Calculated properties

When Cs2HfF4Br2 (space group C2/m) is calculated with DFT-PBEsol, the avg. 1NN shell distance (Br site) is 2.658 Å.

When Mg3ZnSTeSe2 (space group Amm2) (constrained to the Cd3ZnSTeSe2 lattice) is calculated with DFT-PBEsol, the mean nearest-neighbour (NN) spacing is 2.565 Å and the mean distance between the magnesium site and the 4 closest atoms is 2.636 Å.

We ran DFT-r2SCAN on HgGaSe2 (space group I4/mcm) (at a pressure of 4 GPa) and found that its density of states within about 0.2 eV of the Fermi energy is 0.403 states/eV per atom.

We ran DFT-PBEsol on Nb3CoNi2Si3 (space group P3m1) and found that its formation enthalpy is -0.19 eV/atom.

When Mn3CoNi4 (space group P4/mmm) (+3% biaxial (001) strain at constant perpendicular cell length) is calculated with DFT-PBEsol (remark: doubtful), the energy relative to the unstrained structure is 21.82 meV atom⁻¹.

When an atomically thin sheet of SnZnSe2 is calculated with PBEsol+D3(BJ) (remark: doubtful), the VBM depth below vacuum is 5.23 eV.

We ran PET-OMat-S (machine-learned potential) on CaOsN3 (space group Cmcm) and found that its atomic volume is 14.0 Å^3/atom.

We ran PET-OMAD-S (machine-learned potential) on Mg2Zn3S4Se (space group Imm2) and found that its G_VRH is 23.62 GPa, its Young's modulus (Voigt–Reuss–Hill average) is 63.14 GPa, its Hill-averaged Poisson ratio is 0.337, its polycrystalline longitudinal sound velocity is 5.196 km/s, its polycrystalline shear wave velocity is 2.579 km/s and its Θ_D (elastic) is 311.7 K.